Relaxed structures from a DFT study of HfCp2Cl2 adsorbed on diamond(100)-(2×1), with one H on each dimer atom

They can include metastable forms and reference structures, such as a clean host or a free molecule. Learned potentials proposed many of the starting structures, and made any amorphous part.

A slab (C138Cl2H42Hf), relaxed in r2SCAN+rVV10 with the first 64 atoms held:
183
Lattice="10.0616 0 0 0 10.0616 0 0 0 29" pbc="T T F"
H 0 0.053 5.001
H 2.515 0.054 5
H 5.031 0.055 5
H 7.546 0.054 5
H 0 2.539 5.028
H 2.516 2.54 5.028
H 5.031 2.541 5.029
H 7.546 2.54 5.028
H 0 5.085 5
H 2.516 5.085 5
H 5.031 5.085 5.001
H 7.546 5.085 5
H 0 7.57 5.028
H 2.517 7.57 5.029
H 5.031 7.57 5.028
H 7.545 7.57 5.029
C 0 0.473 6.012
C 2.515 0.473 6.011
C 5.031 0.474 6.012
C 7.546 0.473 6.011
C 0 2.096 6.029
C 2.515 2.097 6.029
C 5.031 2.097 6.03
C 7.546 2.097 6.029
C 0 5.504 6.012
C 2.515 5.504 6.012
C 5.031 5.504 6.012
C 7.546 5.504 6.012
C 0 7.127 6.03
C 2.516 7.127 6.03
C 5.031 7.127 6.029
C 7.546 7.127 6.03
C 1.258 0.11 6.818
C 3.773 0.11 6.818
C 6.288 0.11 6.818
C 8.804 0.11 6.818
C 1.258 2.446 6.843
C 3.773 2.446 6.844
C 6.289 2.446 6.844
C 8.804 2.446 6.843
C 1.258 5.141 6.818
C 3.773 5.141 6.819
C 6.288 5.141 6.819
C 8.804 5.141 6.818
C 1.258 7.477 6.843
C 3.774 7.477 6.843
C 6.288 7.477 6.843
C 8.804 7.477 6.843
C 1.258 3.808 7.638
C 3.773 3.808 7.638
C 6.289 3.808 7.638
C 8.804 3.808 7.638
C 1.258 8.839 7.638
C 3.773 8.839 7.638
C 6.288 8.839 7.638
C 8.804 8.839 7.638
C 1.258 1.258 7.823
C 3.773 1.258 7.823
C 6.288 1.258 7.823
C 8.804 1.258 7.823
C 1.258 6.289 7.823
C 3.773 6.289 7.824
C 6.288 6.289 7.824
C 8.804 6.289 7.823
C 0 3.809 8.563
C 2.515 3.809 8.563
C 5.031 3.809 8.563
C 7.546 3.809 8.563
C 0 8.839 8.563
C 2.515 8.839 8.563
C 5.031 8.839 8.563
C 7.546 8.839 8.563
C 0 1.261 8.675
C 2.515 1.261 8.675
C 5.031 1.261 8.675
C 7.546 1.261 8.675
C 0 6.292 8.675
C 2.515 6.292 8.675
C 5.031 6.292 8.675
C 7.546 6.292 8.675
C 0 2.556 9.456
C 2.515 2.556 9.457
C 5.031 2.556 9.456
C 7.546 2.556 9.456
C 0 7.587 9.457
C 2.515 7.587 9.457
C 5.031 7.587 9.457
C 7.546 7.587 9.457
C 0 0.008 9.569
C 2.515 0.008 9.569
C 5.031 0.008 9.569
C 7.546 0.008 9.569
C 0 5.039 9.569
C 2.515 5.039 9.569
C 5.031 5.039 9.569
C 7.546 5.039 9.569
C 1.258 2.559 10.308
C 3.773 2.559 10.308
C 6.288 2.559 10.308
C 8.804 2.559 10.307
C 1.258 7.589 10.308
C 3.773 7.589 10.308
C 6.289 7.589 10.309
C 8.804 7.589 10.308
C 1.258 0.008 10.494
C 3.773 0.008 10.494
C 6.288 0.008 10.494
C 8.804 0.008 10.494
C 1.258 5.04 10.494
C 3.773 5.04 10.494
C 6.289 5.04 10.494
C 8.804 5.04 10.494
C 1.258 1.371 11.289
C 3.773 1.371 11.289
C 6.288 1.371 11.288
C 8.804 1.371 11.287
C 1.258 3.707 11.313
C 3.773 3.707 11.313
C 6.288 3.707 11.312
C 8.804 3.707 11.312
C 1.258 6.402 11.289
C 3.773 6.402 11.289
C 6.289 6.402 11.29
C 8.804 6.402 11.29
C 1.258 8.737 11.314
C 3.773 8.737 11.314
C 6.289 8.737 11.314
C 8.804 8.737 11.314
C 0 1.721 12.101
C 2.515 1.722 12.102
C 5.031 1.721 12.101
C 7.546 1.72 12.1
C 0 3.345 12.12
C 2.515 3.345 12.12
C 5.031 3.345 12.12
C 7.546 3.346 12.12
C 0 6.751 12.102
C 2.515 6.751 12.103
C 5.03 6.751 12.102
C 7.546 6.75 12.105
C 0 8.373 12.12
C 2.515 8.374 12.12
C 5.031 8.373 12.12
C 7.546 8.373 12.121
H 0.003 1.271 13.101
H 2.515 1.279 13.104
H 5.027 1.27 13.1
H 7.547 1.266 13.097
H 0.001 3.773 13.128
H 2.516 3.766 13.131
H 5.029 3.775 13.127
H 7.548 3.78 13.126
H -0.001 6.311 13.102
H 2.515 6.31 13.105
H 5.032 6.311 13.103
H 7.546 6.311 13.108
H -0.001 8.791 13.132
H 2.515 8.793 13.132
H 5.032 8.791 13.133
H 7.546 8.792 13.133
H 6.203 2.486 14.78
H 8.871 2.452 14.851
Cl 5.672 5.293 15.618
Cl 9.313 5.276 15.568
C 8.214 2.343 15.7
C 6.811 2.361 15.662
Hf 7.506 4.448 16.902
C 6.331 2.253 16.994
C 8.618 2.229 17.056
H 5.294 2.253 17.293
H 9.638 2.201 17.411
H 7.627 7.548 17.502
C 7.45 2.139 17.849
C 7.59 6.662 18.116
H 9.737 6.143 18.361
H 5.408 6.315 18.351
C 8.704 5.916 18.567
C 6.42 6.008 18.561
H 7.419 2.024 18.921
C 6.803 4.841 19.254
C 8.226 4.786 19.26
H 8.832 4.021 19.719
H 6.136 4.125 19.708
